Calculated properties

[rev-vdW-DF2] reaction Al(CH3CH(CH2)CH3)(EtCp)* → Al(EtCp)* + CH3CH(CH2)CH3* on Al-terminated Ni2Al3(10-11) (remark: this method puts whole depositions too far uphill; an adsorbate's ring lies on the surface, and has nearly left its metal): ΔEr (each adsorbed species calculated separately) = -0.36 eV
[r2SCAN+rVV10//rev-vdW-DF2] *Si2H6 + *F → *SiH3SiH2 + *HF over Si-terminated HfSi(210) (cell axes b < c < a) (remark: not checked against measurements; an adsorbate has partly split): ΔEr (each adsorbed species calculated separately) = 1.09 eV
[r2SCAN+rVV10] hydroxylated α-Al2O3 (0001) with a bridging OH density of 15.3 nm⁻², reaction O-H* + O-Si(OH)3* → (O)2Si(OH)2* + H2O (condensation; following O-H* + SiCl4 → O-SiCl3* + HCl and then O-SiCl3* + H2O → O-SiCl2(OH)* + HCl and then O-SiCl2(OH)* + H2O → O-SiCl(OH)2* + HCl and then O-SiCl(OH)2* + H2O → O-Si(OH)3* + HCl; the grafted Si is bonded to one O of the surface), slab area 1.37 nm² per cell (remark: not checked against measurements): reaction energy ΔE with the products at infinite separation = 1.39 eV, E_rxn to the separated products, at the best site found = 1.10 eV, reaction energy to the adsorbed products, before desorption = 0.73 eV, ΔE_des (gaseous product) = 0.67 eV
[RPBE//rev-vdW-DF2] Si(CH3)3(OC(CF3)(CHC(CF3)(O)))* → Si(CH3)2(OC(CF3)(CHC(CF3)(O)))* + CH3* on the Cu(111) surface (remark: not checked against measurements): ΔEr (each adsorbed species calculated separately) = 0.91 eV
[r2SCAN+rVV10//rev-vdW-DF2] CH3CH2I(ads) → C2H5(ads) + I(ads) on Ru(0001) at a CH2CHCHCH2 precoverage of 2.0 nm⁻², cell cross-section 1.02 nm^2 (remark: not checked against measurements): ΔEr (each adsorbed species calculated separately) = -1.92 eV
[r2SCAN+rVV10//rev-vdW-DF2] reaction Al(N(CH3)2)2(CH3O)* → Al(N(CH3)2)2* + CH3O* on Al-terminated D023-ZrAl3(110) (remark: this method puts whole depositions too far uphill): ΔEr (each adsorbed species calculated separately) = 0.16 eV
[optB88-vdW//rev-vdW-DF2] reaction Ta(NH2)Cp2* + H* → Ta(NH2)(Cp)* + CpH* on N-terminated ε-TaN(10-11) (remark: this method puts whole depositions too far uphill): ΔEr (each adsorbed species calculated separately) = -0.25 eV
[PBE0-D3(BJ) on r2SCAN+rVV10 geometries] Hf2Si2O5N2 (amorphous), reaction Si-O + NH3 → Si-NH2 + H-O of one molecule with one Si-O bond, at one 1.61 Å bond picked for a low product, with the attacked Si bonded to 3 O and 1 N, and the leaving O to 1 Si and 1 Hf at an angle of 97° to the bond (remark: the same calculation in r2SCAN+rVV10 missed its lab check on reaction energies; a learned potential made the glass; other bonds change too; the search is unsure in glasses with a metal): E(product) − E(empty glass) − E(free molecule) = -0.27 eV
[HSE06-D3(BJ)//r2SCAN+rVV10 with a CCSD(T) cluster correction] Si(100)-(2×1) with one Si–OH and one Si–H on every dimer (same-side OH ordering along the row), reaction O-H* + O-Ti(NMe2)3* → (O)2Ti(NMe2)2* + HNMe2 (later ligand exchange; following O-H* + Ti(NMe2)4 → O-Ti(NMe2)3* + HNMe2; the grafted Ti is bonded to one O of the surface), slab area 1.18 nm² per cell (remark: not checked against measurements; may be largely strain): reaction energy ΔE with the products at infinite separation = -0.02 eV, reaction energy to the adsorbed products, before desorption = -0.55 eV, ΔE_des (gaseous product) = 0.53 eV
[r2SCAN+rVV10//rev-vdW-DF2] reaction Al(hfac)Cl* → Al(hfac)* + Cl* on Al/Cu-terminated η2-CuAl(001) (axes b < c < a), hfac: hexafluoroacetylacetonate (remark: this method puts whole depositions too far uphill): ΔEr (each adsorbed species calculated separately) = 0.73 eV
[r2SCAN+rVV10//rev-vdW-DF2] HCHO(ads) → HCO(ads) + H(ads) on Rh(111) at a Cl precoverage of 6.0 nm⁻², cell cross-section 1.01 nm^2 (remark: not checked against measurements; the slab's lower magnetic state isn't used): ΔEr (each adsorbed species calculated separately) = -0.64 eV
[rev-vdW-DF2 on r2SCAN+rVV10 geometries] porous organosilicate glass (SiCOH) with two methyl groups to three Si (modelled as Si27C18O45H54), reaction Si-CH3 + H2S → Si-SH + CH4 of one molecule with one Si-CH3 bond, at one 1.84 Å bond picked for a low product, with the attacked Si bonded to 3 O and 1 C, and the leaving C to 3 H and 1 Si at angles of 109°, 111° and 113° to the bond (remark: the same calculation in r2SCAN+rVV10 missed its lab check on reaction energies; the glass is a bond-switching model): reaction energy (relative to the gas-phase molecule and pristine glass, by-product in the gas phase, negative if exothermic) = -0.68 eV
[rev-vdW-DF2] the reaction N2H4* → 2 NH2* on Mo(321) precovered with 3.6 N(CH3)2 per nm², 1.11 nm² cell (remark: not checked against measurements): ΔEr (each adsorbed species calculated separately) = -3.13 eV
[rev-vdW-DF2] reaction Si3H8* → SiH3SiH2* + SiH3* on Ru/Si-terminated CsCl-type RuSi(110) precovered with 2.1 tmm per nm², 0.97 nm² cell, tmm: trimethylenemethane (remark: not checked against measurements; an adsorbate has partly split; it may split as it lands; a bond is so stretched that an adsorbate may be little more than its pieces): ΔEr (each adsorbed species calculated separately) = -0.46 eV
[r2SCAN+rVV10] LaAlO3 (amorphous), reaction La-O + H2 → La-H + H-O of one molecule with one La-O bond, attack at La in 8-fold O coordination, breaking a typical 2.5 Å bond to O, which has 1 Al and 3 La nearest neighbors and bond angles of 92°, 98° and 104° with that bond (remark: this method missed its lab check on reaction energies; a learned potential made the glass; other bonds change too; the search is unsure in glasses with a metal; includes a lasting rearrangement of the glass): E(product) − E(empty glass) − E(free molecule) = 1.61 eV
[RPBE//r2SCAN+rVV10] (0001) surface of AlN, hydrogen-terminated away from the reaction site, reaction H2(g) + C2H5* → H* + C2H6(g) (exchange with a surface group; the molecule's H atom bonds to the surface group's C atom, and the rest of the molecule stays on the surface) at a surface Al atom, H adatoms at 0.75 per surface atom, one of them on an adjacent Al, 1.00 nm² cell (remark: not checked against measurements): E(separated products) − E(separated reactants) = -0.37 eV, E(separated products, best site found) − E(separated reactants) = -0.53 eV
[r2SCAN on r2SCAN+rVV10 geometries] Ta2O5 (amorphous), reaction Ta-O + HCl → Ta-Cl + H-O of one molecule with one Ta-O bond, one site chosen for a low-lying TS, d(Ta–O) = 1.89 Å, ∠Ta–O–Ta = 160°, 5 O on the attacked Ta, 2 Ta on the leaving O (remark: the same calculation in r2SCAN+rVV10 missed its lab check on reaction energies; a learned potential made the glass; the search is unsure in glasses with a metal; the attacked bond doesn't fully break): E(product) − E(empty glass) − E(free molecule) = 0.39 eV
[r2SCAN+rVV10//rev-vdW-DF2] dissociation of adsorbed SiICH2CHCH2 into adsorbed SiCH2CHCH2 and I on Ni/Si-terminated NiSi(010) (b < a < c setting) (remark: not checked against measurements): ΔEr (each adsorbed species calculated separately) = -0.07 eV
[r2SCAN+rVV10//rev-vdW-DF2] adsorbed SiH4 reacting with adsorbed Br to give adsorbed SiH3 plus adsorbed HBr on the Si-terminated (10-12) surface of TaSi2 precovered with 7.9 Br per nm², cell cross-section 1.53 nm^2 (remark: not checked against measurements; the surface itself rearranges; it may split as it lands; the layer rearranges into a higher form than its reference, and a lower one may exist; an adsorbed state may be short-lived; the layer has a lower arrangement that the search missed; may include a further rebuilding of the surface): ΔEr (each adsorbed species calculated separately) = 0.61 eV
[rev-vdW-DF2 on r2SCAN+rVV10 geometries] HfAl2O5 (amorphous), reaction Hf-O + NH3 → Hf-NH2 + H-O of one molecule with one Hf-O bond, single site chosen for a low-energy product: bond length 1.96 Å, Hf under attack with 6 O neighbors, departing O with 2 Hf neighbors and a bond angle of 139° (remark: the same calculation in r2SCAN+rVV10 missed its lab check on reaction energies; a learned potential made the glass; other bonds change too; the search is unsure in glasses with a metal): E(product) − E(empty glass) − E(free molecule) = -0.24 eV
[r2SCAN+rVV10] α-cristobalite SiO2(101) surface with 4.9 single silanol groups/nm², reaction O-Zr(C5H5)(NMe2)2* + OH → O-Zr(C5H5)(NMe2)(NMeCH2)* + H2O (hydrogen abstraction by a radical; following O-H* + ZrCp(NMe2)3 → O-Zr(C5H5)(NMe2)2* + HNMe2; the grafted Zr is bonded to one O of the surface), slab area 1.63 nm² per cell (remark: not checked against measurements): net energy change from isolated reactants to isolated products = -1.28 eV
[rev-vdW-DF2] reaction Ta((CH3)3CN)(N(CH3)2)* → Ta(N(CH3)2)* + (CH3)3CN* on Al-terminated Al3Ta(110) precovered with 17.2 Al per nm², cell cross-section 1.4 nm^2 (remark: this method puts whole depositions too far uphill; the surface itself rearranges; an adsorbed state may be short-lived): ΔEr (each adsorbed species calculated separately) = -0.22 eV
[ωB97M-V//r2SCAN+rVV10] bare (001) surface of monoclinic WO3, etch step *OH + *OH → *O + H2O(g) (H2O forming from OH and a neighbouring OH; once the site has reacted with 2 HCl), 1.08 nm^2 surface supercell (remark: not checked against measurements; the initial surface may have a lower form): ΔE_rxn (to separated products) = 1.19 eV
[rev-vdW-DF2] SiCl3CH3* → CH3* + SiCl3* on Si-terminated Mo5Si3(110) (remark: not checked against measurements): ΔEr (each adsorbed species calculated separately) = -0.66 eV